Crystal; Space group; Case; Method; Remark; Change in total supercell magnetisation on introducing a vacancy [Bohr magnetons]
CuNb₄Se₈; P6₃/mmc; neutral vacant Se site; r2SCAN+rVV10; -; 0.00
Mn₂FeAl₃; P4/mmm; neutral vacant Mn site; r²SCAN; -; -1.96
Ba₄In₂Te₂S₅; P4/mbm; neutral vacant S site; r²SCAN; -; 0.00
BaGdAgTe3; Cmcm; neutral Gd vacancy; r²SCAN; -; 7.13
delafossite SmCuO₂; -; neutral vacant O site; HSE; 4f moments left out; 0.00
CaAlO(BO3); Ccc2; neutral Ca vacancy; r²SCAN; -; 0.00
MnPd2; Pnma; neutral Mn vacancy; r²SCAN; -; 4.92
olivine-type Mg₂SiS₄; -; neutral vacant S site; r²SCAN; -; 0.00